formula, space group, case, functional, average DOS within approximately ±0.2 eV of the Fermi level [states/eV per atom], avg. Fermi velocity vF [10⁵ m/s], E_strain [meV atom⁻¹], mean in-plane normal stress in the tension-positive convention [GPa]
MnCo, "Pmma, #51", under biaxial strain of +1% in the (001) plane, optB88-vdW, 1.096, 2.632, 3.621, 5.604